Simulation summary

[RPBE//rev-vdW-DF2] surface step MoBr4* + H* → MoBr3* + HBr* on the Si-terminated Mo3Si(110) surface carrying 14.8 preadsorbed H per nm², 1.35 nm² cell (remark: the barrier may be too high, as the path starts above the reactants' lowest state; the layer rearranges into a higher form than its reference, and a lower one may exist; the clean surface's value is doubtful): change in transition-state energy from the clean surface, with both energies relative to the gas = 1.52 eV